{"compound": "Ca₃AgAl₃", "space_group": "C2/m", "method": "DFT (r2SCAN)", "avg. Bader vol. (Ca) [Å3]": 16.2, "avg. Bader vol. (Ag) [Å3]": 33.0, "avg. Bader vol. (Al) [Å3]": 33.2}
{"compound": "Mg₃Au₄In₇", "space_group": "C2/m", "method": "DFT (r2SCAN)", "avg. Bader vol. (Mg) [Å3]": 7.2, "avg. Bader vol. (Au) [Å3]": 29.5, "avg. Bader vol. (In) [Å3]": 24.5}